A neutral Pd vacancy (10-fold site) in a sheet of Pd5SnTe2 (32-atom cell, from the pure elements) was studied in HSE06 (remark: doubtful: it includes the strain energy of another functional's geometry), where its E_f equals 1.55 eV.
A (11-20) slab of MnNaCs2H6 in P-3m1 (d_slab = 12.4 Å) was studied in HSE06, where its largest local spin magnetic moment μ_spin equals 1.782 Bohr magnetons.
A (001) slab of Ti2ScKO6 in C2/c (d_slab = 5.9 Å) was studied in EV93, where its ionisation energy equals 5.24 eV.
Rubidium-site strontium (Sr_Rb) (site 2 of 2) in ordered Cs0.2Rb0.8Br in Immm (site fraction 1/12) was studied in PBEsol, where its substitution energy equals 0.70 eV.
Ir4TiSc3 in P4/mmm was studied in vdW-DF2, where its DOS within ~0.4 eV of EF equals 0.553 states/eV per atom.
A neutral aluminum vacancy defect (v_Al) (next to 2 As and 2 P) in ordered AlP0.25As0.5Sb0.25 in Amm2 (32-atom cell, μi = μi(pure element)) was studied in PET-OMat-S (machine-learned potential), where its E_f equals 3.83 eV.
YCuMoWO8 in P1 was studied in PBEsol, where its E_onset (α = 10 μm⁻¹) equals 1.533 eV, its refractive index at 589 nm equals 2.120, its refractive index at 193 nm equals 1.864 and its optical constant k at λ = 193 nm equals 0.860.
Cr4GeSe8 in F-43m was studied in PBEsol+DMFT, where its largest long-lived d-shell local moment in the paramagnetic state equals 3.180 Bohr magnetons and its highest instantaneous on-site magnetic moment of the d electrons equals 3.410 Bohr magnetons.
Within PBEsol, a (110) slab of GaMn2Mo in P4/mmm (d_slab = 4.2 Å) (remark: doubtful) is found to have a workfunction of 4.82 eV.
Zirconium-site tantalum (Ta_Zr) (12-fold site) in Zr6SiSb2 in P31m (site fraction 1/18) was studied in r²SCAN+SOC, where its DOS within ~0.4 eV of EF equals 0.655 states/eV per atom.
Within r2SCAN, tin-site bismuth (Bi_Sn) (next to 6 Ag and 6 Sn) in Sn3Ag5Pd4 in P3m1 (site fraction 1/12) is found to have an a of 3.129 Å, a unit-cell edge length c of 26.35 Å, an average distance from the impurity site to the 12 nearest atoms of 3.132 Å and a change in average atomic volume of 1.062 %.
Within PBEsol+U, a (010) slab of Cu2SiSe3 in Cc (d_slab = 11.6 Å) is found to have an ionisation energy of 5.43 eV.
Within r2SCAN, the (010) surface of TiCo6Al5 in Cmmm (12.0 Å film) is found to have a workfunction of 4.94 eV.
A (110) slab of Ni2CoFe2Mn in P4/mmm (d_slab = 3.4 Å) was studied in MEAM (force field), where its surface formation energy equals 1.95 J m-2.
Within PBEsol+DMFT, NiAu3As8 in R-3 is found to have a largest long-lived d-shell local moment in the paramagnetic state of 0.087 Bohr magnetons and a highest instantaneous on-site magnetic moment of the d electrons of 1.036 Bohr magnetons.
ordered Cd0.4Zn0.6S0.2Se0.8 in C2 was studied in PET-OMAD-S (machine-learned potential), where its atomic volume equals 23.8 Å^3/atom.
Within optB86b-vdW, cadmium-site indium (In_Cd) (site 2 of 4) in ordered Mg0.2Cd0.8S0.4Se0.6 in Cm (site fraction 1/12) is found to have a calculated max. energy gap near EF of 0.509 eV and a calculated HOMO-LUMO energy gap ΔEHL of 0.000 eV.
Within r2SCAN, a (110) slab of PbZrO4 in I41md (d_slab = 12.3 Å) is found to have a surface formation energy of 1.16 J m-2.
Within r2SCAN, RbCdIrCl6 in P312 (remark: doubtful) is found to have a harmonic average of the effective mass of holes over crystal directions of 2.985 m₀.
Within r2SCAN, Sn6Co6Ti in P6/mmm is found to have a total magnetic moment per atom of 0.67 μB per atom.
Aluminum-site tin (Sn_Al) (site 4 of 4) in ordered Ga0.5Al0.5As0.125Sb0.875 in Cm (site fraction 1/12) was studied in optB88-vdW (remark: doubtful: it includes the strain energy of another functional's geometry), where its substitution energy equals 1.08 eV.
Within HSE06+D3(BJ), a neutral tantalum vacancy defect (v_Ta) in Sn2TaS2Se4 in P3m1 (36-atom cell, μi = μi(pure element)) (remark: doubtful: it includes the strain energy of another functional's geometry) is found to have an E_f of 3.18 eV.
Nitrogen-site carbon (C_N) in InZr3N in Cmcm (site fraction 1/6) was studied in PBEsol, where its substitution energy equals 1.96 eV.
Within r2SCAN, a neutral barium vacancy defect (v_Ba) (8-fold site) in BiBa2 in I4/mmm (cell size N_atoms = 30) is found to have a DOS within ~0.4 eV of EF of 0.441 states/eV per atom.
A (110) slab of AgBaAsTe3 in P21/m (d_slab = 11.6 Å) was studied in TM, where its electron affinity χ equals 3.17 eV.
Within TM, a neutral oxygen vacancy defect (v_O) (site 6 of 7) in Cu3K2Ge5O14 in P-1 (cell size N_atoms = 48) is found to have a net spin magnetic moment per cell of 6 Bohr magnetons and a largest local spin magnetic moment μ_spin of 0.648 Bohr magnetons.
Within r²SCAN+D3(BJ)-ATM, Ag5Ge2O6 in P-31m is found to have a DOS within ~0.4 eV of EF of 0.133 states/eV per atom.
Within mBEEF, Zr2HfSe3Te3 in Cm is found to have a calculated bandgap energy of 0.00 eV.
Within r2SCAN, nitrogen-site boron (B_N) in δ-tungsten mononitride (with 3.7% boron) is found to have a DOS within ~0.4 eV of EF of 0.468 states/eV per atom.
Within BEEF-vdW, Sn substituting for Al in Ag5Al in Cm (1 in 6) is found to have a DOS within ~0.4 eV of EF of 0.265 states/eV per atom.
A neutral interstitial lithium atom (Li_i) in AuScO3 in Cmmm (cell size N_atoms = 30) was studied in AM05 (remark: doubtful), where its calculated max. energy gap near EF equals 0.589 eV.
Within HSE06, titanium-site indium (In_Ti) in L12 Ir3Ti (site fraction 1/8) is found to have a substitution energy of 3.57 eV.